Computed values

Calculations on Rb2KCd2Cl7 [I4/mmm] with r2SCAN with spin–orbit coupling yield a spin-orbit-induced spin splitting in the valence band of 0.00 meV, a valence-band linear Rashba/Dresselhaus spin-splitting coefficient of 0.00 eV Å, a conduction-band spin splitting Δ_c of 0.00 meV and a conduction band spin splitting parameter α_c of 0.00 eV Å.